DFT results

rev-vdW-DF2 gives the dissociation of adsorbed MoOBr2 into adsorbed MoBr2 and O on Mo(111) a Mo–O distance in the transition state, breaking bond of 2.88 Å, an imaginary frequency of the transition state (magnitude, rigid slab) of 109 1/cm, a Q_ads^TS (Bader, net) of -1.75 e and a ZPVE correction to the forward barrier height of -0.03 eV.